First-principles data

Ti₃S₄Te₂ in P-3m1 (on the lattice of Hf3S4Te2) was studied in r2SCAN+D3(BJ), where its average distance from each atom to its closest neighbor equals 2.543 Å and its average Ti-site bond length (first coordination sphere) equals 2.468 Å.